Simulation summary

crystal, system, theory, remark, result
amorphous InGaZnO4 of low density (4.75 g/cm³), "O atom (bonded to 1 In, 1 Ga and 1 Zn; to 2 In, 1 Ga and 1 Zn without the defect; 2.98 Å from the defect) at an O vacancy (charge 0; the missing O was bonded to 1 In, 1 Ga and 2 Zn; nearest metals Zn at 2.1 Å, Ga at 2.2 Å, In at 2.3 Å, Zn at 2.4 Å and Zn at 3.0 Å)", LAK on r2SCAN geometries, "such values missed their lab check; a learned potential made the glass; the sign means little, as η is near 1", ¹⁷O C_Q 3.46 MHz
a-In–Ga–Zn–O with cation ratio In:Ga:Zn = 2:1:1, "O atom (bonded to 2 In and 1 Ga; to 2 In and 1 Zn without the defect; 2.33 Å from the defect) at an O vacancy (charge +2; the missing O was bonded to 1 In and 2 Ga; nearest metals In at 2.1 Å, Ga at 2.6 Å, Ga at 2.7 Å, Zn at 3.2 Å and In at 3.3 Å)", r2SCAN, such values missed their lab check; a learned potential made the glass, ¹⁷O C_Q 6.49 MHz; η (EFG) 0.17